Q: What does rev-vdW-DF2//r2SCAN+rVV10 give for the reaction Ru(tmm)(CO)3 → C7H5O3Ru* + H* (by C-H scission; Ru(tmm)(CO)3 = tricarbonyl(trimethylenemethane)ruthenium) at a full inhibitor layer of CF3C2H4SH (bound by CF3C2H4SH → C3H4SF3* + ½ H2; 5.7 per nm²), less one molecule per cell, on bare Ru(0001) (1.57 nm² cell) (remark: not checked against measurements; the inhibitors move aside, over an unknown barrier; the reference layer relaxed to a lower form)?
A: The E(adsorbed products) − E(separated reactants) is 1.39 eV.

Task: estimate the optB88-vdW//r2SCAN+rVV10 result for the reaction O-H* + Hf(NMe2)4 → O-Hf(NMe2)3* + HNMe2 (Hf(NMe2)4 = tetrakis(dimethylamido)hafnium) at a full inhibitor layer of butanoic acid (bound by nPrCOOH + OH* → C4H7O2* + H2O; 5.0 per nm²), less one molecule per cell, on amorphous HfO2 with 6.7 OH per nm² (1.19 nm² cell) (remark: not checked against measurements; a surface atom is drawn up, over an unknown barrier; one patch of a glass that a learned potential made).
Answer: E(adsorbed products) − E(separated reactants) -0.97 eV and reaction energy between isolated reactants and isolated products -0.49 eV

Task: estimate the optB88-vdW//r2SCAN+rVV10 result for the reaction MoO2Cl2 → MoO2Cl2* (between the inhibitors) at a full inhibitor layer of butylsilane (bound by SiH3(nBu) → SiC4H11* + ½ H2; 5.6 per nm²) on bare TiN(100) (1.78 nm² cell) (remark: not checked against measurements; the reference layer relaxed to a lower form).
Answer: E(adsorbed products) − E(separated reactants) -3.43 eV

Task: estimate the optB88-vdW//r2SCAN+rVV10 result for the reaction MoO2Cl2 → MoOCl2* + O* at a full inhibitor layer of butanethiol (bound by BuSH → C4H9S* + ½ H2; 5.9 per nm²), less one molecule per cell, on clean molybdenum (110) surface (surface cell area 1.54 nm²) (remark: not checked against measurements).
Answer: E(adsorbed products) − E(separated reactants) -3.71 eV

Task: estimate the ωB97M-V//r2SCAN+rVV10 result for the reaction [C2H3O2]* + CoCp(CO)2 → [C2H3O2]Co(C5H5)(CO)* + CO (CoCp(CO)2 = dicarbonyl(cyclopentadienyl)cobalt) at a full inhibitor layer of acetic acid (bound by AcOH + OH* → C2H3O2* + H2O; 0.7 per nm²) on SiOCH, modeled as methylated amorphous SiO2 with 2.8 Si-CH3 and 1.4 OH per nm² (surface cell area 1.45 nm²) (remark: not checked against measurements; one patch of a glass that a learned potential made; the slab may have a lower form).
Answer: E(adsorbed products) − E(separated reactants) 0.90 eV and reaction energy between isolated reactants and isolated products 1.05 eV

Q: What does optB88-vdW//r2SCAN+rVV10 give for the reaction [C6H6N]* + HfCl4 → Cl* + [C6H6N]HfCl3 at a full inhibitor layer of aniline (bound by aniline → C6H6N* + ½ H2; 3.5 per nm²) on tungsten (110) surface with an ordered (2×1) oxygen adlayer in three-fold hollows at half-monolayer coverage (surface cell area 1.70 nm²) (remark: not checked against measurements)?
A: The reaction energy between isolated reactants and isolated products is 0.89 eV.

Task: estimate the HSE06-D3(BJ)//r2SCAN+rVV10 result for the reaction Mo(C6H6)2 → Mo(C6H6)* + C6H6 on a-TiO2 with an OH site density of 4.1 sites/nm² (surface cell area 1.46 nm²) (remark: not checked against measurements; a structure isn't fully relaxed; its electronic state is in doubt; one patch of a glass that a learned potential made).
Answer: E(adsorbed products) − E(separated reactants) -0.76 eV